DFT results

## ZnGa2Cl6 (space group C2/c)
r2SCAN+rVV10 results
formation energy per atom: -1.28 eV per atom

## Mg8Ir2In (space group No. 12)
DFT-r2SCAN results
formation energy per atom: -0.21 eV per atom